Within r²SCAN, Ba2C6(CN2) (space group P-3m1) is found to have a root-mean-square band velocity at E_F of 8.47 10⁵ m/s, a plasma energy along the a direction of 4.60 eV, a Drude plasma frequency for E ∥ b of 4.60 eV, an ω_p (E ∥ c) of 0.71 eV and a ratio of the second-smallest to the smallest plasma frequency of 6.4.
Within r²SCAN, Ho2ZnIn3 (space group P3m1, #156) is found to have a root-mean-square band velocity at E_F of 4.90 10⁵ m/s and a ratio of the second-smallest to the smallest plasma frequency of 2.5.
Li2Ca3N6 (space group P63/mcm) was studied in r²SCAN, where its root-mean-square band velocity at E_F equals 3.89 10⁵ m/s.
Within r²SCAN, TiNbS4 (space group C2/m) is found to have a root-mean-square band velocity at E_F of 4.85 10⁵ m/s, a plasma energy along the a direction of 2.20 eV, a Drude plasma frequency for E ∥ b of 4.38 eV, an ω_p (E ∥ c) of 3.91 eV and a r2SCAN mean in-plane plasma frequency ω_p,∥ of 4.15 eV.
Ag3Zn5Al3 (space group R3m, #160) was studied in r²SCAN, where its root-mean-square band velocity at E_F equals 8.76 10⁵ m/s, its plasma energy along the a direction equals 5.89 eV, its Drude plasma frequency for E ∥ b equals 5.89 eV and its ω_p (E ∥ c) equals 5.52 eV.
Mo2Tc (space group I4/mmm, #139) was studied in r²SCAN, where its root-mean-square band velocity at E_F equals 7.01 10⁵ m/s.
Pt2Te (space group P63/mmc) was studied in r²SCAN, where its root-mean-square band velocity at E_F equals 7.55 10⁵ m/s, its plasma energy along the a direction equals 5.60 eV, its Drude plasma frequency for E ∥ b equals 5.60 eV and its ω_p (E ∥ c) equals 7.00 eV.
Within r²SCAN, ReMnB2 (space group Amm2, #38) is found to have a root-mean-square band velocity at E_F of 4.06 10⁵ m/s, a plasma energy along the a direction of 4.01 eV, a Drude plasma frequency for E ∥ b of 3.80 eV and an ω_p (E ∥ c) of 3.89 eV.
Within r²SCAN, RbNi2P2 (space group C2/m, #12) is found to have a root-mean-square band velocity at E_F of 5.40 10⁵ m/s, a plasma energy along the a direction of 4.39 eV, a Drude plasma frequency for E ∥ b of 3.41 eV, an ω_p (E ∥ c) of 1.48 eV and a ratio of the second-smallest to the smallest plasma frequency of 5.4.
Within r²SCAN, Cu2In3Sn (space group Pn-3m, #224) is found to have a root-mean-square band velocity at E_F of 12.08 10⁵ m/s, a plasma energy along the a direction of 7.32 eV, a Drude plasma frequency for E ∥ b of 7.32 eV and an ω_p (E ∥ c) of 7.32 eV.
Within r²SCAN, Sn4As (space group R-3m, #166) is found to have a root-mean-square band velocity at E_F of 10.70 10⁵ m/s, a plasma energy along the a direction of 6.82 eV, a Drude plasma frequency for E ∥ b of 6.82 eV and an ω_p (E ∥ c) of 5.33 eV.
Cu3Sn4 (space group R-3m, #166) was studied in r²SCAN, where its root-mean-square band velocity at E_F equals 11.11 10⁵ m/s, its plasma energy along the a direction equals 7.48 eV, its Drude plasma frequency for E ∥ b equals 7.48 eV and its ω_p (E ∥ c) equals 7.00 eV.
Within r²SCAN, AlSi2 (space group I41/amd, #141) is found to have a root-mean-square band velocity at E_F of 8.27 10⁵ m/s, a plasma energy along the a direction of 5.30 eV, a Drude plasma frequency for E ∥ b of 5.30 eV and an ω_p (E ∥ c) of 2.46 eV.
Cu2ZnGe (space group Fm-3m) was studied in r²SCAN, where its root-mean-square band velocity at E_F equals 9.27 10⁵ m/s, its plasma energy along the a direction equals 7.12 eV, its Drude plasma frequency for E ∥ b equals 7.12 eV and its ω_p (E ∥ c) equals 7.12 eV.
Within r²SCAN, Mg2AlC (space group R-3m) is found to have a root-mean-square band velocity at E_F of 8.48 10⁵ m/s, a plasma energy along the a direction of 5.05 eV, a Drude plasma frequency for E ∥ b of 5.05 eV and an ω_p (E ∥ c) of 3.12 eV.
SbTe4 (space group R-3m) was studied in r²SCAN, where its root-mean-square band velocity at E_F equals 9.76 10⁵ m/s, its plasma energy along the a direction equals 6.44 eV, its Drude plasma frequency for E ∥ b equals 6.44 eV and its ω_p (E ∥ c) equals 5.67 eV.